crystal & space group & case & method & ΔE vs. the undeformed cell [meV per atom] & average in-plane stress (σ$_{xx}$ + σ$_{yy}$)/2 (tensile > 0) [GPa] \\
\hline
Al$_{3}$PSb$_{2}$ & Imm2 & +4.5% biaxial strain in the (001) plane & PBEsol+D3 & 26.93 & 3.516 \\